First-principles data

Q: What does r2SCAN meta-GGA give for a neutral Sc vacancy in ScPd2Ni (space group P4/mmm) (32-atom cell)?
A: The density of states within about 0.4 eV of the Fermi level is 0.725 states/eV per atom, the spin polarisation near the Fermi level is -50.59 %, the net spin moment of the cell is 4.826 μB and the largest spin moment on one atom is 0.649 μB.

Task: estimate the HSE06 hybrid DFT result for monoclinic Ru2Rh3Pt2 (space group #12).
Answer: density of states within about 0.4 eV of the Fermi level 0.871 states/eV per atom

Q: What does HSE06 hybrid DFT give for a neutral Va_Cd center in tetragonal CdSiAs2 (space group #115) (32-site supercell)?
A: The density of states within about 0.4 eV of the Fermi level is 0.214 states/eV per atom.

Q: What does DFT-LDA give for a neutral H_i center in monoclinic Hf3ZrS7Te (space group #6) (24-site supercell)?
A: The density of states within about 0.4 eV of the Fermi level is 0.241 states/eV per atom.

Q: What does DFT-LDA give for an As_Ge center in tetragonal BaRh2Ge2 (space group #139) (dopant: As, 10%)?
A: The density of states within about 0.4 eV of the Fermi level is 0.393 states/eV per atom.

Task: estimate the DFT (PBEsol) result for a neutral Si vacancy (next to 2 Ge, 2 Mo and 2 V) in VMo3Ge5Si3 (space group Pm) (24-atom cell).
Answer: density of states within about 0.4 eV of the Fermi level 0.517 states/eV per atom

Q: What does r2SCAN meta-GGA give for orthorhombic Li3Ca2Sc3 (space group #38)?
A: The density of states within about 0.4 eV of the Fermi level is 1.265 states/eV per atom, the shear modulus (Hill average) is 11.41 GPa, the Young's modulus (Hill average) is 29.93 GPa, the highest zone-centre vibration of the computed cell is 321.4 cm⁻¹, the Poisson's ratio (Hill average) is 0.312 and the longitudinal speed of sound in a polycrystal is 4.745 km/s.

Q: What does DFT-LDA give for a neutral Ba_i center in orthorhombic Ba2Pt3Ga (space group #25) (24-site supercell)?
A: The density of states within about 0.4 eV of the Fermi level is 0.460 states/eV per atom.

Task: estimate the HSE12s result for a neutral La-on-Ga antisite in LaIr2Ga2 (space group I4/mmm) (25-atom cell).
Answer: density of states within about 0.4 eV of the Fermi level 0.338 states/eV per atom

Task: estimate the HSE06 hybrid DFT result for a neutral Va_Sc center in rhombohedral ScPt4Al3 (space group #166) (32-site supercell).
Answer: density of states within about 0.4 eV of the Fermi level 0.277 states/eV per atom

Q: What does DFT-LDA give for an Ag_Sn center (10-fold site) in hexagonal Pt2Sn3 (space group #194) (dopant: Ag, 5.56%)?
A: The density of states within about 0.4 eV of the Fermi level is 0.340 states/eV per atom.

Q: What does rVV10 give for a Bi_Se center (site 5 of 5) in trigonal Pt5S3Se5Te2 (space group #156) (dopant: Bi, 20%)?
A: The density of states within about 0.4 eV of the Fermi level is 0.345 states/eV per atom.

Task: estimate the DFT (PBEsol) result for a neutral C interstitial in HfTi2Si2 (space group P4/mbm) (30-atom cell).
Answer: density of states within about 0.4 eV of the Fermi level 0.615 states/eV per atom

Task: estimate the DFT (PBEsol) result for a neutral Au vacancy in ZrNiAuAl (space group P-6m2) (32-atom cell).
Answer: density of states within about 0.4 eV of the Fermi level 0.555 states/eV per atom

Q: What does r2SCAN meta-GGA give for monoclinic La3AuAl3 (space group #12)?
A: The density of states within about 0.4 eV of the Fermi level is 0.597 states/eV per atom.

Q: What does HSE06 hybrid DFT give for Ga substituting for Ge (5-fold site) in Ni2ZrGe2 (space group P4/nmm) (1 in 16) (remark: doubtful: it relaxed to a cell whose proportions differ from the given one's by over 8%)?
A: The density of states within about 0.4 eV of the Fermi level is 0.342 states/eV per atom.

Task: estimate the BEEF-vdW result for tetragonal YSc2Al (space group #123).
Answer: density of states within about 0.4 eV of the Fermi level 1.237 states/eV per atom

Q: What does BLYP give for a neutral Va_Zn center in orthorhombic AuCu5Zn2 (space group #55) (32-site supercell)?
A: The density of states within about 0.4 eV of the Fermi level is 0.281 states/eV per atom.

Task: estimate the vdW-DF2 result for tetragonal Ru2Ni3PtAl6 (space group #123).
Answer: density of states within about 0.4 eV of the Fermi level 0.378 states/eV per atom

Q: What does r2SCAN meta-GGA give for a Sb_Se center (site 5 of 5) in trigonal Hf3TiSe5Te3 (space group #156) (dopant: Sb, 20%)?
A: The density of states within about 0.4 eV of the Fermi level is 0.291 states/eV per atom.

Task: estimate the DFT (PBEsol) result for an Al_Sn center in orthorhombic MnSn2SbO8 (space group #65) (site fraction 1/4).
Answer: density of states within about 0.4 eV of the Fermi level 0.122 states/eV per atom, spin polarisation near the Fermi level -74.80 %, net spin moment of the cell 5.017 μB and largest spin moment on one atom 2.203 μB

Q: What does r2SCAN+SOC give for a neutral C_i center in monoclinic Ru6Pt (space group #12) (35-site supercell)?
A: The density of states within about 0.4 eV of the Fermi level is 0.931 states/eV per atom.

Q: What does DFT (PBEsol) give for tetragonal VCrMoMn3 (space group #139)?
A: The density of states within about 0.4 eV of the Fermi level is 1.317 states/eV per atom, the spin polarisation near the Fermi level is 12.80 % and the largest spin moment on one atom is 0.376 μB.

Q: What does WC give for a Mn_V center in C15 TaV2 (site fraction 1/16)?
A: The density of states within about 0.4 eV of the Fermi level is 1.192 states/eV per atom.